compound, symmetry, system, method, remark, isotropic hyperfine coupling constant of ¹⁷⁷Hf [MHz], axial part (A∥ − A_iso)/2 of the ¹⁷⁷Hf hyperfine tensor [MHz]
hafnium dioxide, "Pca21, no. 29", "N_{O}, charge +2, spin 1/2, on the O site with 3 Hf at a mean 2.10 Å, about C1 symmetry, nucleus: Hf with 7 O at 2.08 to 2.28 Å, 3.08 Å from the atom with the most spin", HSE06, the electron may be partly the host's own; the isotropic part lacks core polarization, 21.6, 2.41